Simulation summary

| Compound | Symmetry | Method | net magnetization [μB/atom] |
|---|---|---|---|
| Sr10Ni5O19 | C2/m | r²SCAN | 0.00 |